Simulation summary

We ran PBEsol on BiCu<sub>2</sub>GeHf<sub>2</sub>SbSi in #24 and found that its calculated bandgap energy is 0.0 eV. We ran rev-vdW-DF2 on Ga8Se3S5 in Cm and found that its hole effective mass (harmonic mean over directions) is 0.308 m_e and its ΔH<sub>mix</sub> relative to GaSe (P-6m2) and GaS (P-6m2) is 6.287 meV per atom. When the (100) surface of Al<sub>2</sub>BaSr in #63 (9.0 Å slab) is calculated with PBEsol, the D(E) averaged from about 0.2 eV below to about 0.2 eV above E<sub>F</sub> is 1.225 states/eV per atom. When the (110) surface of GaMn<sub>2</sub>Zn in #225 (8.3 Å slab) is calculated with HSE06 (remark: doubtful), the spin polarisation near the Fermi level is -22.57 %.